First-principles data

formula & symmetry & system & theory & remark & formation energy [eV/atom] & lab value \\
\hline
orthorhombic TiNbGe$_{2}$ & #65 & - & r2SCAN & doubtful: it includes the strain energy of another functional's geometry & -0.3 & - \\
NbSe2 & P63/mmc & sheet, 1 layer & PET-OMAD-S (machine-learned potential) & doubtful: it includes the strain energy of another functional's geometry & -0.8 & - \\
cubic manganese ditelluride & #205 & - & PBE & - & -0.1 & formation enthalpy -125.6 kJ/mol, or -0.4339 eV/atom \\
MgCdCl₂Br₂ & Cm & - & PBE+D3(BJ) & - & -1.5 & - \\
cubic BAs & F-43m & - & LDA & doubtful: it includes the strain energy of another functional's geometry & 0.0 & - \\
Li3N-type sodium nitride & - & - & RPBE+D3 & doubtful: it includes the strain energy of another functional's geometry & 0.3 & - \\
monoclinic GaAl$_{2}$N$_{3}$ & #8 & - & PET-MAD-S 1.6 (machine-learned potential) & - & -1.3 & - \\
orthorhombic Si$_{5}$C$_{4}$Ge & #44 & - & r2SCAN & - & 0.0 & - \\